RbTa₂Se₄ (C2/m, no. 12) by r2SCAN+rVV10 -> net spin moment 0.00 μB/atom
NaNi4S2 (Cmmm) by DFT (r2SCAN) -> net spin moment 0.00 μB/atom
Na3TlNp2Te6 (C2/m) by r2SCAN+rVV10 -> net spin moment 0.00 μB/atom
CsPuBr₆ (R3̄m, no. 166) by r2SCAN+U -> net spin moment 0.00 μB/atom
CeCu2Zn3 (P6/mmm) by DFT (r2SCAN) -> net spin moment 0.00 μB/atom
Bi₃CuO₆ (P2/m, no. 10) by DFT (r2SCAN) -> net spin moment 0.00 μB/atom
Sr₂CuO₂(CO₃) (I4/m, no. 87) by DFT (r2SCAN) -> net spin moment 0.00 μB/atom
double perovskite Sr₂YOsO₆ by DFT (r2SCAN) -> net spin moment 0.00 μB/atom